Calculated properties

Calculations on tetragonal MoB$_{2}$ in I4$_{1}$/amd with vdW-DF3-opt2 yield a density of electronic states g(E) within roughly 0.2 eV on either side of the Fermi level of 0.438 states/eV per atom.

With revTPSS, we obtain for hexagonal Mg$_{5}$In in P-62m a density of electronic states g(E) within roughly 0.2 eV on either side of the Fermi level of 0.470 states/eV per atom.